DFT results

Task: estimate the PBEsol result for Ba2SrMg [F-43m] (remark: without LO-TO splitting).
Answer: ω_max(Γ) 117 1/cm